Simulation summary

## rutile TiO<sub>2</sub>, H<sub>i</sub>–H<sub>i</sub> pair, charge +1, spin 1/2, about C1 symmetry, nucleus: Ti with 6 O at 1.99 to 2.04 Å, with the most spin
HSE06 results
remark: not checked against measurements; this charge is never the stable one
⁴⁷Ti QCC: 32.0 MHz
η<sub>EFG</sub>: 0.13

## β-Si3N4 (P63/m), interstitial Ti, charge 0, spin 1, about Ci symmetry, nucleus: Ti with 6 N at 2.44 to 2.46 Å and 6 Si at 2.71 to 2.81 Å, part of the defect and with the most spin
PBEsol on HSE06 geometries results
remark: not checked against measurements; this charge is never the stable one
⁴⁷Ti QCC: 21.6 MHz

## ordered Hf<sub>0.5</sub>Zr<sub>0.5</sub>O<sub>2</sub> (Pc), Ti<sub>Hf</sub>, polar orthorhombic phase, Hf and Zr in alternate (001) planes, charge -2, spin 1, about C1 symmetry, nucleus: Ti with 7 O at 2.15 to 2.41 Å, part of the defect and with the most spin
HSE06 results
remark: not checked against measurements
⁴⁷Ti QCC: -24.6 MHz
η<sub>EFG</sub>: 0.48

## monoclinic HfO<sub>2</sub>, V<sub>O</sub>–Ti<sub>Hf</sub> pair, charge +1, spin 1/2, on the O site with 3 Hf at a mean 2.08 Å, about C1 symmetry, nucleus: Ti with 6 O at 1.96 to 2.28 Å, part of the defect and with the most spin
DD-PBE0 on HSE06 geometries results
remark: not checked against measurements
⁴⁷Ti QCC: -40.8 MHz